First-principles data

1. bare Si(100), with buckled dimers (p(2×2)), surface Si atom (bonded to 3 Si, and to Br and Ti of the adsorbate; 0.6 Å below the adsorbate-free surface's top heavy atom; one of 2 alike) beside reacted TiBr4 (split into Br3Ti (on Si) and Br (on Si)), coverage 0.85 per nm²: PBEsol ΔSCF on r²SCAN+rVV10 geometries (remark: its lab check passed, but had no case like this; other products may be lower) core-level Si 2p3/2 binding energy (from the vacuum level of the adsorbate-free surface, calibrated to one measured line) 105.05 eV, core-level Si 2p3/2 binding-energy shift (relative to the substrate's own line) 0.71 eV
2. dried amorphous SiO2 surface with strained, exposed Si and a free OH density of 1.4 nm⁻², surface Si atom (bonded to 3 O, and to C of the adsorbate; 1.2 Å below the adsorbate-free surface's top heavy atom) beside reacted 3-hexyne (inserted into a surface Si-O bond), coverage 0.69 × 10¹⁴ cm⁻²: r²SCAN ΔSCF on r²SCAN+rVV10 geometries (remark: its lab check passed, but had no case like this; one small patch, and a learned potential made the glass; the surface is metastable, as it has a lower form; other products may be lower) core-level Si 2p3/2 binding energy (from the vacuum level of the adsorbate-free surface, calibrated to one measured line) 108.06 eV, core-level Si 2p3/2 binding-energy shift (relative to the substrate's own line) -0.75 eV, initial-state part of the Si 2p3/2 shift (relative to the substrate's own line) -0.49 eV, final-state (screening) part of the Si 2p3/2 shift (relative to the substrate's own line) -0.26 eV